Simulation summary

| Crystal | System | Functional | Remark | A_iso(C-13) at the site of maximum spin density, q = +1 [MHz] |
|---|---|---|---|---|
| interstitial O atom close to the interface between SiO₂ and 4H-SiC(11-20) | depth of 1.0 Å in amorphous SiO₂ from interface 2, 2 Si neighbor(s) in charge state +2, 2 Si neighbor(s) in charge state -2 | HSE06 hybrid DFT | one site in one model; the defect moves or rebonds away from this site; its depth differs with its charge; this method missed its lab check | 186.2 |